Compound; Space group; Case; Functional; Mean density of states in a window of roughly ±0.4 eV centred on EF [states/eV per atom]
CaRu2P2; I4/mmm, No. 139; substitutional strontium on the calcium site (Sr_Ca), 1 in 5; DFT-PBEsol; 0.310
SrPd4Bi2; I4/mcm, No. 140; substitutional gold on the palladium site (Au_Pd), 6.25% Au; DFT-HSE06; 0.410